Computed values

With SevenNet-0 (machine-learned potential), we obtain for SrCaVO4 (I4mm) an elastic stiffness c44 of 54.56 GPa, a Poisson's ratio from the Hill-averaged bulk and shear moduli of 0.362, a speed of sound (longitudinal, polycrystalline) of 6.561 km s⁻¹, a vt (polycrystal) of 3.054 km s⁻¹ and a θD from elastic constants of 434.8 K.
With SevenNet-0 (machine-learned potential), we obtain for wurtzite SiGe an elastic stiffness c44 of 30.22 GPa.
Calculations on In₂Te₅ (I4/m, tetragonal) with PET-MAD-S 1.6 (machine-learned potential) yield an elastic stiffness c44 of 9.73 GPa, a Poisson's ratio from the Hill-averaged bulk and shear moduli of 0.198, a speed of sound (longitudinal, polycrystalline) of 2.399 km s⁻¹, a vt (polycrystal) of 1.472 km s⁻¹ and a θD from elastic constants of 146.3 K.
Calculations on BP (P6₃/mmc, hexagonal) with LDA yield an elastic stiffness c44 of 7.64 GPa and a Poisson's ratio from the Hill-averaged bulk and shear moduli of 0.233. Experimentally, BP (F-43m) has a Poisson's ratio of 0.19.
Calculations on Al₂CTe (R3m, rhombohedral) with SevenNet-l3i5 (machine-learned potential) yield an elastic stiffness c44 of 13.00 GPa.
With SevenNet-l3i5 (machine-learned potential), we obtain for Ba₂ZrTiO₆ (P4/mmm, tetragonal) an elastic stiffness c44 of 90.87 GPa.
With SevenNet-0 (machine-learned potential), we obtain for La₄InSnGe₄ (P4/m, tetragonal) an elastic stiffness c44 of 24.38 GPa.
With GFN1-xTB (tight binding), we obtain for InAl₂P₃ (P3m1, trigonal) an elastic stiffness c44 of 27.20 GPa.
Calculations on MgCu₂Se₂ (P4̄m2, tetragonal) with PBE+D3(BJ) (remark: doubtful) yield an elastic stiffness c44 of 5.35 GPa, a Poisson's ratio from the Hill-averaged bulk and shear moduli of 0.417, a speed of sound (longitudinal, polycrystalline) of 4.157 km s⁻¹, a vt (polycrystal) of 1.565 km s⁻¹ and a θD from elastic constants of 196.9 K.
With MEAM (force field), we obtain for Mn₂FeCo (P4/mmm, tetragonal) an elastic stiffness c44 of 97.30 GPa and a Poisson's ratio from the Hill-averaged bulk and shear moduli of 0.352.
With MACE-MPA-0+D3(BJ) (machine-learned potential), we obtain for ScSbSe₂Te (R3m, rhombohedral) an elastic stiffness c44 of 16.40 GPa and a Poisson's ratio from the Hill-averaged bulk and shear moduli of 0.251.
Calculations on AlInN₂ (P4/mmm, tetragonal) with PET-MAD-S 1.6 (machine-learned potential) yield an elastic stiffness c44 of 197.6 GPa, a Poisson's ratio from the Hill-averaged bulk and shear moduli of 0.233, a speed of sound (longitudinal, polycrystalline) of 7.925 km s⁻¹, a vt (polycrystal) of 4.674 km s⁻¹ and a θD from elastic constants of 701.3 K.
With r2SCAN, we obtain for Pt (Fm-3m) an elastic stiffness c44 of 60.65 GPa, a Poisson's ratio from the Hill-averaged bulk and shear moduli of 0.408, a speed of sound (longitudinal, polycrystalline) of 4.028 km s⁻¹, a vt (polycrystal) of 1.590 km s⁻¹ and a θD from elastic constants of 216.1 K. In experiments on it, the C44 is 76.5 GPa (fcc), the Poisson's ratio is 0.39, the longitudinal speed of sound is 4080 m/s (fcc, 293 K), the transverse speed of sound is 1.67 km/s (polycrystal, 293 K) and the Debye temperature is 229 K (calorimetric, low-temperature limit).
With MACE-MPA-0 (machine-learned potential), we obtain for trirutile ZnTa₂O₆ an elastic stiffness c44 of 75.51 GPa, a Poisson's ratio from the Hill-averaged bulk and shear moduli of 0.301, a speed of sound (longitudinal, polycrystalline) of 6.005 km s⁻¹, a vt (polycrystal) of 3.206 km s⁻¹ and a θD from elastic constants of 467.1 K.
Calculations on InBSb2 (R3m) with PET-MAD-S 1.6 (machine-learned potential) yield an elastic stiffness c44 of 28.49 GPa, a Poisson's ratio from the Hill-averaged bulk and shear moduli of 0.273, a hardness (Vickers, empirical estimate) of 4.279 GPa, a speed of sound (longitudinal, polycrystalline) of 3.900 km s⁻¹, a vt (polycrystal) of 2.178 km s⁻¹ and a θD from elastic constants of 244.8 K.
Calculations on Cu with PBE yield an elastic stiffness c44 of 81.92 GPa, a Poisson's ratio from the Hill-averaged bulk and shear moduli of 0.338, a speed of sound (longitudinal, polycrystalline) of 4.929 km s⁻¹, a vt (polycrystal) of 2.437 km s⁻¹ and a θD from elastic constants of 357.0 K. Experiment gives it a C44 of 75 GPa (single crystal, 300 K), a Poisson's ratio of 0.33 (fcc, polycrystal), a longitudinal speed of sound of 4759 m/s (annealed), a transverse speed of sound of 2.3 km/s (rolled) and a Debye temperature of 310 K (fcc, approximate, temperature dependent).